crystal	symmetry	case	method	result
WMoSTe3	P3m1	+2% uniaxial strain along [1-100]	DFT (PBE)	computed smallest direct gap 0.572 eV
CrNaK<sub>2</sub>F<sub>6</sub>	Fm-3m	-	PBE+U	energy of formation -3.14 eV per atom
CoSc<sub>6</sub>Te<sub>2</sub>	P-62m	-1.5% uniaxial strain parallel to [0001]	DFT (PBEsol)	volume 20.7 Å³ per atom
Sn₂CaBaO₆	P4/mmm	-	DFT-LDA	mean electron mass 0.22 electron masses